Computed values

formula & symmetry & system & method & remark & result \\
\hline
α-As2Te3 & C2/m & gold in an interstitial position & r²SCAN+rVV10 & this charge state isn't settled & distance from the Au atom to its nearest neighbour, As (charge +1) 2.56 Å; distance from the Au atom to its nearest neighbour, As (charge -1) 2.51 Å \\
GeAsSe & Pnna & gold in an interstitial position & HSE & - & distance from the Au atom to its nearest neighbour, As (charge +1) 2.48 Å; distance from the Au atom to its nearest neighbour, Se (charge -1) 2.41 Å \\